DFT results

CdI2, sheet, +0.75% biaxial strain in its plane | DFT-PBEsol | conduction band minimum below the vacuum level: 3.86 eV
Zr3Al3C5 [P63/mmc], at 1.5 GPa | DFT-PBEsol | density of states within about 0.4 eV of the Fermi energy: 0.094 states/eV per atom